[r2SCAN ΔSCF on r2SCAN+rVV10 geometries] hydroxylated m-ZrO₂(1̄11) at a bridging OH coverage of 4.5 nm⁻², C atom (bonded to O and Co; one of 6 alike) of intact adsorbed dicobalt hexacarbonyl tert-butylacetylene, at a coverage of 0.75/nm² (remark: not checked against measurements; at best metastable, as a reacted form is lower): initial-state part of the C 1s shift (relative to C bonded to O and Co in gaseous CCTBA, a mean over 6 such atoms) = 0.28 eV
[HSE06 on r2SCAN geometries] a-InZnO (In:Zn = 2:1), In atom (neighbours O at 2.12, 2.16, 2.16 and 2.20 Å; H at 1.82 Å; nearest metal In at 3.24 Å; 1.82 Å from the defect) at an O vacancy holding two H (charge 0; as two H on metals; the missing O was bonded to 4 In; nearest metals In at 1.7 Å, In at 2.4 Å, In at 2.4 Å, In at 2.8 Å and Zn at 3.7 Å) (remark: such values missed their lab check, which had only other elements; a learned potential made the glass; includes a lasting rearrangement of the glass): C_Q (e²qQ/h) of ¹¹⁵In = 204 MHz, asymmetry parameter η of the electric field gradient tensor = 0.66
[LAK on r2SCAN geometries] a-GaZnO (Ga:Zn = 2:1), O atom (bonded to 2 Ga and 1 Zn at 1.82 to 2.00 Å), sample 3, generated by quenching, no defect introduced (remark: such values missed their lab check; a learned potential made the glass): C_Q (e²qQ/h) of ¹⁷O = 5.61 MHz
[HSE06] SiO₂/4H-SiC(112̄0), C atom (bonded to 4 Si at 1.81 to 1.91 Å; bonded to the added Si; 2.3 Å into the 4H-SiC from the interface) at Si on C's site (charge +2; 2.6 Å into the 4H-SiC from the interface) in a stack (remark: one small model of the interface; includes a wider rearrangement of the stack; atoms move off their sites): IAO-derived net atomic charge q(C) in the ground state = -1.07 e
[r2SCAN] Ba-doped tetragonal (P42/nmc) Hf₀.₅Zr₀.₅O₂ with Ba on 6.25% of cation sites and compensating vacancies on 3.12% of O sites, epitaxial constraint: polar phase (001), biaxial strain 0%, orientation of lowest energy for this phase, 1 SQS, Hf₁₅Zr₁₅Ba₂O₆₂ (remark: not checked against measurements; the tetragonal cell is distorted, and is tetragonal only on average): mean electronic dielectric constant = 4.79
[r2SCAN+rVV10//rev-vdW-DF2] SiH₂I₂ adsorbate on CoSi₂(111) (Si termination) precovered with acetylacetonate at 3.4 nm⁻², 1.49 nm² cell, acac: acetylacetonate (remark: the same calculation in rev-vdW-DF2 missed its lab check on clean surfaces; the surface itself rearranges; the layer rearranges into a lower form than its reference; the layer has a lower arrangement that the search missed): adsorption energy E_ads (negative = bound) = -0.36 eV
[HSE06] MgAl₂O₄ spinel (space group No. 227), interstitial Ta atom (Taᵢ) (remark: a lower state may be missing; this method missed its lab check on levels): photoluminescence linewidth at 300 K for recombination of a valence-band hole with the defect in charge state +3 = 0.84 eV
[ωB97M-V with measured sublimation enthalpies and rev-vdW-DF2's formation energy of the solid] the reaction Sc(N(CH3)2)3(g) + SiHCl3(g) → ScSi(s) + 14/5 CH3NCH2(g) + 1/5 HCN(g) + 1/2 H2(g) + 1/5 CH4(g) + 3 HCl(g) (remark: this method missed its lab check): ΔH_rxn(298 K) = 4.48 eV